First-principles data

Calculations on the interface of In0.125Al0.875N with GaN on a (10−10) GaN substrate with HSE06+SOC yield a conduction band offset Ec(GaN) − Ec(In0.125Al0.875N) of -0.514 eV, a computed bandgap of In0.125Al0.875N of 4.14 eV and a computed bandgap of GaN of 3.22 eV. With HSE06+SOC, we obtain for AlAs0.0625Sb0.9375/GaSb on GaSb(110) a conduction band offset Ec(GaSb) − Ec(AlAs0.0625Sb0.9375) of -0.413 eV, a valence band offset Ev(AlAs0.0625Sb0.9375) − Ev(GaSb) of -0.475 eV, a computed bandgap of AlAs0.0625Sb0.9375 of 1.48 eV and a computed bandgap of GaSb of 0.593 eV. With HSE06+SOC, we obtain for the interface of AlAs with In0.4375Ga0.5625As0.5P0.5 on a (001) AlAs substrate a conduction band offset Ec(In0.4375Ga0.5625As0.5P0.5) − Ec(AlAs) of -0.233 eV, a valence band offset Ev(AlAs) − Ev(In0.4375Ga0.5625As0.5P0.5) of -0.414 eV, a computed bandgap of AlAs of 1.99 eV and a computed bandgap of In0.4375Ga0.5625As0.5P0.5 of 1.35 eV. Calculations on the interface of Ge with Cd0.125Mg0.875S on a (110) Ge substrate with HSE06+SOC (remark: this method failed a lab check: barrier for electrons) yield a conduction band offset Ec(Cd0.125Mg0.875S) − Ec(Ge) of 0.350 eV. With HSE06+SOC, we obtain for the interface of In0.1875Ga0.8125As with Al0.5Ga0.5As on a (001) GaAs substrate a conduction band offset Ec(Al0.5Ga0.5As) − Ec(In0.1875Ga0.8125As) of 0.559 eV, a valence band offset Ev(In0.1875Ga0.8125As) − Ev(Al0.5Ga0.5As) of 0.362 eV, a computed bandgap of In0.1875Ga0.8125As of 1.03 eV and a computed bandgap of Al0.5Ga0.5As of 1.96 eV. With HSE06+SOC, we obtain for the interface of In0.1875Al0.75Ga0.0625As0.1875P0.8125 with In0.3125Ga0.6875As0.8125P0.1875 on a (001) GaAs substrate a conduction band offset Ec(In0.3125Ga0.6875As0.8125P0.1875) − Ec(In0.1875Al0.75Ga0.0625As0.1875P0.8125) of -0.154 eV, a valence band offset Ev(In0.1875Al0.75Ga0.0625As0.1875P0.8125) − Ev(In0.3125Ga0.6875As0.8125P0.1875) of -0.766 eV, a computed bandgap of In0.1875Al0.75Ga0.0625As0.1875P0.8125 of 2.01 eV and a computed bandgap of In0.3125Ga0.6875As0.8125P0.1875 of 1.09 eV. With a dielectric-dependent hybrid+SOC, we obtain for the interface of KTaO3 with LaGa0.75Sc0.25O3 on a (001) AgNbO3 substrate (remark: this method failed a lab check: barrier for electrons) a conduction band offset Ec(LaGa0.75Sc0.25O3) − Ec(KTaO3) of 2.77 eV. Calculations on the interface of In0.4375Ga0.5625Sb with In0.25Al0.75Sb on a (001) GaSb substrate with HSE06+SOC yield a conduction band offset Ec(In0.25Al0.75Sb) − Ec(In0.4375Ga0.5625Sb) of 0.564 eV, a valence band offset Ev(In0.4375Ga0.5625Sb) − Ev(In0.25Al0.75Sb) of 0.372 eV, a computed bandgap of In0.4375Ga0.5625Sb of 0.326 eV and a computed bandgap of In0.25Al0.75Sb of 1.26 eV. With HSE06+SOC, we obtain for the interface of ZnTe with CdS0.125Se0.875 on a (001) GaSb substrate a conduction band offset Ec(CdS0.125Se0.875) − Ec(ZnTe) of -1.34 eV, a valence band offset Ev(ZnTe) − Ev(CdS0.125Se0.875) of 0.810 eV, a computed bandgap of ZnTe of 1.96 eV and a computed bandgap of CdS0.125Se0.875 of 1.43 eV. With HSE06+SOC, we obtain for the interface of GaAs with InP on a (001) In0.0625Ga0.9375As substrate a conduction band offset Ec(InP) − Ec(GaAs) of -0.122 eV, a valence band offset Ev(GaAs) − Ev(InP) of 0.307 eV, a computed bandgap of GaAs of 1.24 eV and a computed bandgap of InP of 1.42 eV. In the lab, the interface of InP with GaAs shows a conduction band offset of 0.43 eV (in size). Calculations on Al0.8125Ga0.1875As/ZnS0.3125Se0.6875 on Ge(110) with HSE06+SOC (remark: this method failed a lab check: barrier for electrons) yield a conduction band offset Ec(ZnS0.3125Se0.6875) − Ec(Al0.8125Ga0.1875As) of -0.309 eV. Calculations on the interface of GaAs with Al0.5Ga0.5As0.1875P0.8125 on a (001) GaAs substrate with HSE06+SOC yield a conduction band offset Ec(Al0.5Ga0.5As0.1875P0.8125) − Ec(GaAs) of -0.0390 eV, a valence band offset Ev(GaAs) − Ev(Al0.5Ga0.5As0.1875P0.8125) of 0.531 eV, a computed bandgap of GaAs of 1.30 eV and a computed bandgap of Al0.5Ga0.5As0.1875P0.8125 of 1.80 eV.